At the r2SCAN-L level, cubic S₂Ti in Fd3̄m (-2.4% uniaxial strain along [001], other dimensions held) shows an E_strained − E_unstrained of 3.734 meV/atom and a tension-positive uniaxial stress of -2.157 GPa. According to r2SCAN meta-GGA, N₃Zr₄ in Cmmm (+1.2% biaxial strain in the (001) plane) has a calculated bandgap energy of 0.00 eV. According to DFT-LDA, C₂Si₂U₃ in I4/mmm has a near-Fermi-level density of states (DOS, window half-width ≈ 0.2 eV) of 1.748 states/eV per atom, a spin polarisation in the vicinity of the Fermi level of 47.70 % and a maximum atom-resolved spin moment of 0.862 μB. At the r2SCAN meta-GGA level, Co₂Si₃TiZr₂ in Cmc2₁ shows an atomic volume of 14.8 Å³/atom.